DFT results

amorphous InGaZnO4 of low density (4.75 g/cm³), O atom (of a hydroxyl; neighbours Zn at 2.11 Å (which has 4 O), In at 2.24 Å (5 O), Zn at 2.25 Å (4 O); H at 0.975 Å; 0.98 Å from the defect) at interstitial H (charge +1; as a hydroxyl; nearest metals Zn at 2.4 Å, Zn at 2.4 Å, Ga at 2.7 Å, In at 2.9 Å and Zn at 3.4 Å) by r2SCAN meta-GGA (remark: such values missed their lab check; a learned potential made the glass) => ¹⁷O quadrupolar coupling constant C_Q -5.28 MHz, electric-field-gradient (EFG) asymmetry η 0.22